Computed values

compound & space group & system & functional & remark & result \\
\hline
amorphous In-Ga-Zn oxide (In:Ga:Zn = 2:1:3) & - & In atom (with a share of the trapped electrons; neighbours O at 2.06, 2.19, 2.30 and 2.64 Å; nearest metal In at 2.73 Å; 1.56 Å from the defect) at an O vacancy with one H 2.2 Å away (charge -1; as H on metal; the missing O was bonded to 1 Ga and 2 Zn; the metals nearest to the vacant site are In at 1.6 Å, In at 1.8 Å, Ga at 2.5 Å, Zn at 2.6 Å and Zn at 3.2 Å) & r2SCAN & such values missed their lab check, which had only other elements; a learned potential made the glass; the structure isn't a minimum in HSE06; metals trap two of the electrons, and in HSE06 such forms are almost never as stable as charge +1; includes a lasting rearrangement of the glass & quadrupole coupling C_Q of ¹¹⁵In 331 MHz; field-gradient asymmetry η 0.85 \\
amorphous phase of In-Ga-Zn-O with 10:1:1 cation stoichiometry & - & O atom (bonded to 3 In and 1 Zn; 3.62 Å from the defect) at an O vacancy holding two H (charge 0; as two H on metals; the missing O was bonded to 2 Ga and 1 Zn; nearest metals Ga at 1.6 Å, Ga at 2.1 Å, Zn at 2.1 Å, Ga at 3.2 Å and In at 3.5 Å) & HSE06 on r2SCAN geometries & such values missed their lab check; a learned potential made the glass; includes a lasting rearrangement of the glass & quadrupole coupling C_Q of ¹⁷O 1.44 MHz \\
gaseous Ni(CH3CH(CH3)O)Cl & - & - & ωB97M-V//ωB97X-D3(BJ) & - & ground-state spin multiplicity 3 \\
outward migration of nitrogen at the Al/Ru-terminated (110) surface of RuAl & - & nitrogen at 1.3 atoms/nm², resurfacing from the most favorable site at most 2.15 Å deep to the most favorable surface site & r2SCAN+rVV10 + harmonic transition-state theory on rescaled rev-vdW-DF2 geometries and vibrations & not checked against measurements; the slab may have a lower magnetic state & log10 of the rate constant in s⁻¹ (200 °C) 9.4; log10 of the rate constant in s⁻¹ (300 °C) 10.0; log10 of the rate constant in s⁻¹ (400 °C) 10.4 \\
CrF3(01-12) slab at its fivefold-coordinated site & - & reaction Cr* + F* + Hacac(g) → Cr(acac)* + HF(g) at a top Cr atom (originally bonded to 5 F), cell area 1.27 nm² & ωB97M-V//r2SCAN+rVV10 & not checked against measurements & reaction energy of the ligand's uptake -1.57 eV \\
alpha-Al2O3 & - & W incorporated on the Al sublattice, spin state with total moment 1 μB for defect charge +2 and 2 μB for defect charge +1 & DD-r2SCAN & a lower state was found & mass-weighted displacement ΔQ between the charge states (+2/+1) 1.14 amu^½ Å; largest displacement of an atom between the charge states (+2/+1) 0.12 Å \\
cubic Sc2O3 & Ia-3 & interstitial S atom, at the global minimum of its migration energy profile & PBEsol & a rival form or path lies close; not checked against measurements & relaxation volume (charge +2, Fermi level at the valence band top) 15.5 Å³; relaxation volume (charge +2, Fermi level at the conduction band bottom) 17.4 Å³ \\
O-vacancy defect in a-In-Ga-Sn-O of metal composition In:Ga:Sn = 4:1:1 (atomic) & - & averaged over 3 sites whose O site has 3 In and 1 Ga neighbours & HSE06 & a learned potential made the glass; probably too shallow; leaves out levels buried in the valence band; some of its traps are shallow in r2SCAN, and may ionise in a larger cell & filled Kohn-Sham defect level relative to the conduction band minimum (charge 0) -0.68 eV \\
(Sr, Sn)-codoped w-GaN with Sr on 16.7% and Sn on 16.7% of cation sites & - & zero stress, one Ga32Sr8Sn8N48 special quasirandom structure (SQS) & r2SCAN+rVV10 & the gap is narrow, which makes responses unsure & effective polar phonon frequency (perpendicular to c) 463 cm-1; effective polar phonon frequency (along c) 384 cm-1 \\
wurtzite AlN & P63mc & Os on Al's site, charge -2, spin 3/2, about C3v symmetry, nucleus: Os with 4 N at 2.10 to 2.21 Å, part of the defect and with the most spin & DD-PBE0 on HSE06 geometries & - & net spin on the atom (in its Voronoi cell) 1.974 electrons \\
Cl on N's site beside Cl on N's site in free-standing monolayer h-BN & - & - & dielectric-dependent range-separated hybrid r2SCAN & the same atoms are lower as another defect; such values missed their lab check & transition level above valence band (0/-1) 5.90 eV; transition level relative to the vacuum level (0/-1) -1.95 eV \\
C diffusion along the Σ11 (332)[1-10] symmetric tilt grain boundary in bcc Mo & - & - & r2SCAN & this method missed its lab check & migration barrier of the interstitial C (along [1-10]) 2.16 eV; migration barrier of the interstitial C (along [11-3]) 1.19 eV \\
monoclinic HfO2 & P21/c & S incorporated on the O sublattice adjacent to In incorporated on the Hf sublattice, charge 0, spin 1/2, on the O site with 3 Hf at a mean 2.08 Å, about C1 symmetry, nucleus: Hf with 6 O at 2.07 to 2.19 Å and 1 S at 2.46 Å, 2.46 Å from the atom with the most spin & HSE06 & this charge is never the stable one; the isotropic part lacks core polarization & isotropic ¹⁷⁷Hf hyperfine coupling a -12.5 MHz; axial ¹⁷⁷Hf hyperfine coupling b (A∥ = a + 2b) -0.60 MHz \\
reaction AlH2(Cp)* → AlH2* + (Cp)* on Al/Cu-terminated η2-CuAl(001) (axes b < c < a) & - & - & r2SCAN+rVV10//rev-vdW-DF2 & this method puts whole depositions too far uphill & reaction energy (each species adsorbed separately) -0.03 eV \\
amorphous InGaO_x (In/Ga = 2/1) & - & O atom (bonded to 2 In and 1 Ga; 2.84 Å from the defect) at an O vacancy holding two H (charge +2; as one H on metal and a hydroxyl; the missing O was bonded to 1 In and 2 Ga; nearest metals Ga at 1.8 Å, Ga at 2.0 Å, In at 2.6 Å, In at 3.3 Å and In at 3.3 Å) & r2SCAN & such values missed their lab check; a learned potential made the glass; includes a lasting rearrangement of the glass & quadrupole coupling C_Q of ¹⁷O 3.30 MHz; field-gradient asymmetry η 0.15 \\
the aqueous oxidation of the Si-Si bond of SiH(OSiH3)(SiH3)-SiH3 (a cluster model of silicon's native oxide) by H2SO5 & - & 3 further explicit waters, etchant at 1 mol/L, its parts already together, multistep oxidation & ωB97M-V/SMD//B3LYP-D4 & this method missed its lab check & gas-phase electronic part of the Gibbs energy barrier at 25 °C -0.6 kJ/mol; continuum solvation part of the Gibbs energy barrier at 25 °C 56.5 kJ/mol; zero-point part of the Gibbs energy barrier at 25 °C -2.3 kJ/mol; thermal enthalpy part of the Gibbs energy barrier at 25 °C 0.4 kJ/mol; entropic (-TΔS) part of the Gibbs energy barrier at 25 °C 54.8 kJ/mol \\
gas-phase reaction MoH2Cp2 + Si(NH2)(OSiH3)3 → MoH(NH2)Cp2 + SiH(OSiH3)3 & - & second reactant: a molecular model of an amino group on oxide; surface modeled: silicon oxynitride & transition-state theory with Eckart tunneling on ωB97M-V//ωB97X-D3(BJ) & not checked against measurements; part of the path wasn't followed, so the barrier may be higher & log10 of the reaction probability per collision (100 °C, high-pressure limit) -35.1; log10 of the reaction probability per collision (200 °C, high-pressure limit) -29.5; log10 of the reaction probability per collision (300 °C, high-pressure limit) -25.9; log10 of the reaction probability per collision (400 °C, high-pressure limit) -23.3 \\
MgF2(110) & - & ligand transfer F* + B(CH3)3 → CH3* + BF(CH3)2, which hands CH3 to a top Mg atom (originally bonded to 5 F), 1.58 nm² cell & r2SCAN+rVV10 & - & C-Mg distance at the transition state (a bond that the reaction forms) 2.28 Å; B-F distance at the transition state (a bond that the reaction forms) 1.51 Å; B-C distance at the transition state (a bond that the reaction breaks) 2.44 Å; lower bound on the transition state's imaginary frequency 163 cm-1 \\
the gas-phase dissociative ionization e⁻ + MgCp(NHtBu) → Mg(NHtBu)⁺ (rearranged) + Cp + 2 e⁻ & - & - & ωB97M-V//ωB97X-D3(BJ) & not checked against measurements & thermochemical threshold energy at 0 K 10.18 eV \\
bare Ni(111) & - & ordered monolayer of the thiol C10H5F17S (R-SH → RS* + ½ H2, R = 1H,1H,2H,2H-perfluorodecyl), 2.75 molecules per nm², 1 per cell & BEEF-vdW on rev-vdW-DF2 geometries & not checked against measurements; uncertain by about 0.2 μB & change in the ferromagnetic slab's spin moment on coating -0.4 μB per molecule \\
Hf at the coincidence interface of Cu(111) with N-terminated WC-type TaN(0001) & - & one solute atom per 0.66 nm², matched at 4:3 surface cells, rotated by 30°, TaN strained by -0.6% and -0.6% & PBEsol & not checked against measurements; an idealized interface, with no sites tried inside the TaN; may depend strongly on the coverage; the two sides sheared, so it depends on the coverage & segregation energy from a substitutional site in bulk Cu (negative if bound) (most stable site) -2.96 eV \\
P substituted on the Co site at the CoSi2 (fluorite) Σ3 (112)[1-10] symmetric tilt boundary & - & solute coverage of 0.96 nm⁻² & r2SCAN & - & shortest P-Co distance 2.23 Å; shortest P-Si distance 2.38 Å; Bader charge of the P solute -1.46 e; expansion normal to the boundary, relative to the clean one 0.05 Å \\
(Sr, Zr)-codoped w-GaN with Sr on 25% and Zr on 25% of cation sites & - & stress-free, one Ga24Sr12Zr12N48 SQS, most favourable unconstrained ferroelectric reversal path identified in a cell of 48 f.u. & HSE06 on r2SCAN+rVV10 geometries & not checked against measurements & switching barrier 19.9 meV per formula unit \\
α-cristobalite SiO2(101) surface with a single-silanol density of 4.9 nm⁻² & - & reaction O-Ni(C5H5)* + H2S → O-Ni(SH)* + CpH (co-reactant's ligand exchange; following O-H* + NiCp2 → O-Ni(C5H5)* + CpH; the grafted Ni is bonded to one O of the surface), surface supercell of 1.63 nm² & transition-state theory on rev-vdW-DF2//r2SCAN+rVV10 & r2SCAN+rVV10 missed its lab check on barriers; a spin crossing wasn't calculated; the products lie above the transition state & log10 of the rate of crossing the barrier in s⁻¹ (from the gas at 1 Torr, per free site, 100 °C) -0.9; log10 of the rate of crossing the barrier in s⁻¹ (from the gas at 1 Torr, per free site, 200 °C) -0.4; log10 of the rate of crossing the barrier in s⁻¹ (from the gas at 1 Torr, per free site, 300 °C) -0.1; log10 of the rate of crossing the barrier in s⁻¹ (from the gas at 1 Torr, per free site, 400 °C) 0.1; log10 of the rate constant of crossing the barrier in s⁻¹ (from the adsorbed state, 100 °C) 1.8; log10 of the rate constant of crossing the barrier in s⁻¹ (from the adsorbed state, 200 °C) 4.0 \\
t-phase Hf0.25Zr0.75O2 (P42/nmc) with 3.12% Mg (cation-site basis) and 1.56% compensating O vacancies (O-site basis) & - & zero stress, one Zr24Hf7MgO63 special quasirandom structure (SQS) & r2SCAN+rVV10 & - & effective coordination number of Mg 4.9; mean bond length of Mg 2.090 Å; effective coordination number of Zr 6.7; mean bond length of Zr 2.154 Å; effective coordination number of Hf 6.7; mean bond length of Hf 2.141 Å \\
amorphous InZnO_x (In/Zn = 1/5) & - & Zn atom (neighbours O at 1.97, 2.00 and 2.02 Å; nearest metal Zn at 2.72 Å; 1.91 Å from the defect) with the most spin in its sphere at an O vacancy with one H 2.1 Å away (charge 0; as H on metal; the missing O was bonded to 4 Zn; the metals nearest to the vacant site are Zn at 1.9 Å, Zn at 2.0 Å, Zn at 2.1 Å, Zn at 2.4 Å and Zn at 2.7 Å) & LAK on r2SCAN geometries & not checked against measurements; a learned potential made the glass; it may ionize in a larger cell; the isotropic part lacks core polarization; this form is never the stable one in HSE06 & isotropic ⁶⁷Zn hyperfine coupling 319 MHz; principal ⁶⁷Zn hyperfine value (smallest in size) 309 MHz; principal ⁶⁷Zn hyperfine value (middle in size) 310 MHz; principal ⁶⁷Zn hyperfine value (largest in size) 337 MHz \\
pristine Ta(110) & - & ordered monolayer of the phosphonic acid C11H23O3P (R-PO(OH)2 → RPO3H* + ½ H2, R = undec-10-enyl), packing density 3.72 molecules/nm², 2 per supercell & rev-vdW-DF2 & this kind of calculation missed its lab check; such changes were mostly too negative & change in work function on coating -2.12 eV \\
gas-phase reaction GaMe2(iPr) → GaHMe2 + propene & - & - & transition-state theory on ωB97M-V//PBE0-D3(BJ) & not checked against measurements & log10 of the high-pressure rate constant in s⁻¹ (300 °C) -1.0; log10 of the high-pressure rate constant in s⁻¹ (400 °C) 1.1 \\
rutile TiO2 & - & Hg incorporated on the Ti sublattice, spin-polarized, total moment 0 μB at charge state 0 and 1 μB at charge state -1, not the lowest-energy structure but a metastable one at charge state 0 & r2SCAN & one charge is never the lowest (negative U); depends on the cell's size; the host also self-traps holes; such energies were too low in their lab check & vertical photoionization energy (hole release from charge 0) 1.09 eV \\
amorphous phase of In-Ga-Zn-O with 3:1:2 cation stoichiometry & - & H atom (neighbours Ga at 1.60 Å (which has 3 O), In at 2.22 Å (4 O), In at 2.39 Å (5 O); nearest O at 2.49 and 2.71 Å) at an O vacancy holding one H (charge -1; as H on metal; the missing O was bonded to 3 In and 1 Ga; nearest metals In at 2.0 Å, Ga at 2.1 Å, In at 2.2 Å, In at 2.2 Å and Zn at 3.3 Å) & HSE06 on r2SCAN geometries & such values missed their lab check, which had only other elements; a learned potential made the glass; it may ionize in a larger cell; metals trap two of the electrons, and in HSE06 such forms are almost never as stable as charge +1 & quadrupole coupling C_Q of ²H 0.069 MHz; field-gradient asymmetry η 0.32 \\
a Si dangling bond (backed by three C) near the interface of nitrided SiO2 on the polar faces of 4H-SiC & - & 0.7 Å into the 4H-SiC from interface 1, the Si face, (0001), of 4H-SiC against nitrided SiO2, total charge 0, reaction: Si-H + HF → Si-F + H2 & r2SCAN+rVV10 & one path at one site in one model; not checked against measurements & forward barrier 1.66 eV \\
amorphous InGaZnO4 with 6.9 OH per nm² & - & band of the O-H stretch of hydrogen-bonded OH bonded to In and Zn (mixed with the O-H stretch of hydrogen-bonded OH bonded to two Zn; one mode per cell) at the reacting site before the step O-H* + O-SiH2(NEt2)* → (O)2SiH2* + HNEt2 (earlier: SiH2(NEt2)2 binds at O-H and loses NEt2 as HNEt2), 1.2 nm² cell & r2SCAN+rVV10 & such values missed their lab check in r2SCAN+rVV10; one small patch, and a learned potential made the glass; rough for a hydrogen-bonded group & anharmonic wavenumber (Morse estimate) 3448 cm-1 \\